DFT results

compound & space group & case & theory & remark & result \\
\hline
m-hafnium oxide & - & hydrogen interstitial adjacent to the oxygen vacancy (H$_{i}$–V$_{O}$), O site with 4 Hf ligands, mean bond length 2.20 Å, net spin moment 0 μB when the charge is -1 and 1 μB when it is -2 & DFT-r2SCAN & - & generalized coordinate change ΔQ, charge states -1/-2 2.09 amu^½ Å; maximum atomic displacement between charge states -1 and -2 0.10 angstrom \\
silicon & - & sulfur on a lattice site adjacent to sulfur on a lattice site (S$_{Si}$–S$_{Si}$), μ$_{tot}$(q = +2) = 0 μB, μ$_{tot}$(q = +1) = 1 μB & DFT-HSE06 & - & generalized coordinate change ΔQ, charge states +2/+1 0.53 amu^½ Å; maximum atomic displacement between charge states +2 and +1 0.02 angstrom \\
alpha-quartz silica & No. 154 & copper interstitial adjacent to a boron-on-silicon substitution (Cu$_{i}$–B$_{Si}$), μ$_{tot}$(q = -1) = 1 μB, μ$_{tot}$(q = -2) = 0 μB, q = -2 in a metastable atomic configuration & DFT-r2SCAN & one charge is never the lowest (negative U) & generalized coordinate change ΔQ, charge states -1/-2 2.57 amu^½ Å; maximum atomic displacement between charge states -1 and -2 0.25 angstrom \\
β-silicon nitride & - & hydrogen interstitial adjacent to an oxygen-on-nitrogen substitution (H$_{i}$–O$_{N}$), on N bonded to 3 Si at 1.74 Å on average, magnetization 1 μB per cell at charge -1 and 0 μB per cell at charge -2, not the lowest-energy form at charge -1 & DFT-HSE06 & one charge is never the lowest (negative U); it has rearranged away from the named sites; the pair isn't bound at some charges & generalized coordinate change ΔQ, charge states -1/-2 5.15 amu^½ Å; maximum atomic displacement between charge states -1 and -2 0.92 angstrom \\
carbon & No. 227 & vacancy adjacent to oxygen on a lattice site (V$_{C}$–O$_{C}$), μ$_{tot}$(q = -1) = 3 μB, μ$_{tot}$(q = -2) = 2 μB & HISS & the spin is unsure & generalized coordinate change ΔQ, charge states -1/-2 0.73 amu^½ Å; maximum atomic displacement between charge states -1 and -2 0.17 angstrom \\
3C-silicon carbide & No. 216 & platinum-on-silicon substitution (Pt$_{Si}$), μ$_{tot}$(q = +2) = 0 μB, μ$_{tot}$(q = +1) = 1 μB & DD-r2SCAN & the same atoms are lower as another defect & generalized coordinate change ΔQ, charge states +2/+1 0.74 amu^½ Å; maximum atomic displacement between charge states +2 and +1 0.06 angstrom \\
α-Al2O3 & R-3c & Zn on Al's site, net spin 1 μB at charge 0 and 0 μB at charge -1 & DFT-r2SCAN & - & generalized coordinate change ΔQ, charge states 0/-1 1.12 amu^½ Å; maximum atomic displacement between charge states 0 and -1 0.10 angstrom \\
wurtzite GaN & P63mc & Fe on Ga's site next to a vacancy of N, net spin 4 μB at charge +2 and 5 μB at charge +1 & DFT-HSE06 & - & generalized coordinate change ΔQ, charge states +2/+1 5.30 amu^½ Å; maximum atomic displacement between charge states +2 and +1 0.35 angstrom \\
β-gallium oxide & No. 12 & gallium vacancy adjacent to a magnesium-on-gallium substitution (V$_{Ga}$–Mg$_{Ga}$), first Ga site 4-coordinate by O, mean 1.84 Å, second Ga site 4-coordinate by O, mean 1.84 Å, spin-only moments 2 μB (charge +2) and 1 μB (charge +1) & HISS & the same atoms are lower as another defect & generalized coordinate change ΔQ, charge states +2/+1 2.73 amu^½ Å; maximum atomic displacement between charge states +2 and +1 0.14 angstrom \\